Task: estimate the r2SCAN result for B on Ga's site next to Be on Ga's site in wurtzite GaN [P63mc] (charge 0, Cs symmetry, local vibrational mode: the 9th highest of 11, in a phonon gap).
Answer: fractional contribution of the defect's beryllium atom to the kinetic energy of the mode 0.32, fractional contribution of the defect's boron atom to the kinetic energy of the mode 0.10, squared amplitude of the normalised mass-weighted eigenvector on one N atom at a distance of 1.67 Å from the defect B 0.07, squared amplitude of the normalised mass-weighted eigenvector on one N atom at a distance of 1.66 Å from the defect B 0.07, squared amplitude of the normalised mass-weighted eigenvector on one N atom at a distance of 1.65 Å from the defect B 0.07 and squared amplitude of the normalised mass-weighted eigenvector on one N atom at a distance of 1.60 Å from the defect B 0.06

Q: What does r2SCAN give for the (B_Si–C_Si) defect complex in 4H-SiC [P6₃mc] (4H polytype, charge 0, C1 symmetry, local vibrational mode: the 5th highest of 5 found about its light atoms, mainly a stretch of C-C, in a phonon gap) (remark: further local modes may be missing)?
A: The kinetic-energy fraction of the mode carried by the higher-contributing of 2 C atoms 1.69 Å from the defect's C is 0.46, the mode localisation by kinetic energy fraction on the more weakly participating of 2 C neighbours 1.69 Å from the defect's C is 0.15 and the fractional contribution of the defect's carbon atom to the kinetic energy of the mode is 0.10.